Simulation summary

gaseous Si(nPr)F3, name: trifluoro(propyl)silane by binary-encounter-Bethe (BEB) theory on G0W0 levels//ωB97X-D3(BJ) (remark: not checked against measurements) -> total ionisation cross section σ_ion for 15 eV electrons 0.604 Å², total ionisation cross section σ_ion for 20 eV electrons 3.05 Å², total ionisation cross section σ_ion for 30 eV electrons 7.68 Å², total ionisation cross section σ_ion for 50 eV electrons 12.1 Å², total ionisation cross section σ_ion for 70 eV electrons 13.5 Å², total ionisation cross section σ_ion for 100 eV electrons 13.7 Å²
gaseous MoMeF5, name: pentafluoro(methyl)molybdenum by binary-encounter-Bethe (BEB) theory on G0W0 levels//ωB97X-D3(BJ) (remark: not checked against measurements) -> total ionisation cross section σ_ion for 15 eV electrons 0.229 Å², total ionisation cross section σ_ion for 20 eV electrons 2.22 Å², total ionisation cross section σ_ion for 30 eV electrons 6.24 Å², total ionisation cross section σ_ion for 50 eV electrons 10.4 Å², total ionisation cross section σ_ion for 70 eV electrons 12.2 Å², total ionisation cross section σ_ion for 100 eV electrons 12.9 Å²
gaseous CoF3, name: cobalt trifluoride by binary-encounter-Bethe (BEB) theory on G0W0 levels//ωB97X-D3(BJ) (remark: not checked against measurements) -> total ionisation cross section σ_ion for 15 eV electrons 0.0342 Å², total ionisation cross section σ_ion for 20 eV electrons 0.985 Å², total ionisation cross section σ_ion for 30 eV electrons 2.94 Å², total ionisation cross section σ_ion for 50 eV electrons 5.10 Å², total ionisation cross section σ_ion for 70 eV electrons 6.08 Å², total ionisation cross section σ_ion for 100 eV electrons 6.63 Å²